Formula & Case & Method & Remark & Result \\
\hline
cubic BN (F-43m) doped with Si on 6.25% of the N sites (5.3×10²¹ cm⁻³) & ordered doping, neutral -43m-symmetry centers, lattice parameters constrained to undoped r2SCAN values, excluding spin-orbit coupling & HSE06 on r2SCAN geometries & not checked against measurements; another form is close in energy, and other methods may prefer it; its carriers are neither clearly free nor bound & shift of the conduction band edge on doping (aligned at the host's cores) 0.021 eV; spectral weight kept by the conduction band edge 95 %; share of the conduction band edge on Si 8.1 % \\
HfS2 (P-3m1) with P on 2.08% of the S sites (6.2×10²⁰ cm⁻³) & layered bulk, neutral dopants in a periodic supercell, undoped r2SCAN+rVV10 lattice parameters, without SOC & r2SCAN on r2SCAN+rVV10 geometries & not checked against measurements & shift of the conduction band edge on doping (aligned at the host's cores) 0.022 eV; spectral weight kept by the conduction band edge 99 %; share of the conduction band edge on P 0.3 %; spin splitting of the conduction band edge (minority minus majority) 0.012 eV \\